[r²SCAN ΔSCF] diamond cubic silicon, defect pair of interstitial O and interstitial O (Oᵢ–Oᵢ), charge 0, atom: O with 2 Si at 1.62 to 1.65 Å, part of the defect (remark: such values missed their lab check; one k-point can split like atoms by about 0.3 eV): O 1s core-level binding energy shift relative to interstitial O in charge state 0 = 0.02 eV, O 1s initial-state CLS vs. O_i (q = 0) = 0.05 eV, final-state contribution to the O 1s core-level shift relative to interstitial O in charge state 0 = -0.03 eV
[LDA on r²SCAN+rVV10 geometries] a free-standing (100) film of 8 cation layers cut from tetragonal (P42/nmc) ZrO2, indexed on a 3.6 × 3.6 × 5.2 Å cell, at -3% biaxial strain, bare (remark: not checked against measurements): parent-crystal energy at the film's strain, referenced to the bulk monoclinic P21/c phase at zero strain = 60.7 meV per cation
[ωB97M-V/C-PCM//B3LYP-D4 with no outer waters] the aqueous equilibrium [TaO(OH)3(H2O)2] + C6H6O ⇌ [Ta(C6H5O)(OH)4(H2O)] + H2O, ligand, in any protonation state: phenolate (remark: not checked against measurements, and ωB97M-V/SMD's mean absolute error on binding constants is 8.1 log units): log K at 25 °C = 4.3
[ωB97X-D3(BJ)] gaseous BCl2(SMe), name: dichloro(methanethiolato)borane: distance between the central B atom and a coordinating Cl atom = 1.751 Å, R_B–S = 1.774 Å, Cl-B-Cl bond angle = 119 deg, smallest angle between B–Cl and B–S bonds at the same B atom = 118 deg, largest chlorine–boron–sulfur bond angle = 123 deg
[LC-ωPBE-D3(BJ)/SMD//B3LYP-D4] the aqueous cleavage of the Ga-O bond of Ga(OH)2(H2O)-OSn(OH)3 (a cluster model of an oxide of In, Ga, Zn or Sn, such as IGZO or ITO) by acid hydrolysis with H3O⁺, 3 further explicit waters, etchant at 1 mol/L, hydrolysis (remark: this method missed its lab check; the change with temperature is unreliable; the metal has fewer neighbors than in many solids, so may react far more easily than its film; the metal may hold too few waters; ωB97M-V's barriers on metals are below measured ones; forms with a further bridge, which can be much lower, were left out): log10(k_Eyring/s⁻¹) per bond at 80 °C with 1 mol/L etchant = 5.5, log10(k_Eyring/s⁻¹) per bond at 160 °C with 1 mol/L etchant = 6.6
[r2SCAN] antipolar orthorhombic (Pbca) Hf0.5Zr0.5O2 with Mo on 12.5% of the cation sites and compensating vacancies on 6.25% of the cation sites, stress-free, one quasi-random Zr14Hf12Mo4O64 cell (remark: not checked against measurements): smallest pseudocubic lattice constant = 4.999 Å, intermediate pseudocubic lattice constant = 5.068 Å, largest of the three pseudocubic cell lengths = 5.242 Å
[HSE06 on r²SCAN geometries] In₂O₃ in the amorphous state, O atom (bonded to 4 In; 2.60 Å from the defect) at interstitial H (charge -1; as H on metal; nearest metals In at 1.9 Å, In at 2.0 Å, In at 2.8 Å, In at 2.8 Å and In at 3.3 Å) (remark: such values missed their lab check; a learned potential made the glass; usually not the lowest form at this charge): ¹⁷O quadrupolar coupling constant C_Q = -2.08 MHz
[ωB97X-D3(BJ)] gaseous MgCl(OiPr)⁻, doublet, anion of: chloro(isopropoxo)magnesium: Mg Hirshfeld charge = 0.06 e, Cl Hirshfeld charge = -0.50 e, net Hirshfeld charge on the OiPr ligand = -0.57 e, integrated spin density on the Mg atom (Hirshfeld partitioning) = 0.91, integrated spin density on the Cl atom (Hirshfeld partitioning) = 0.05, net spin on the OCH(CH₃)₂ ligand by Hirshfeld partitioning = 0.04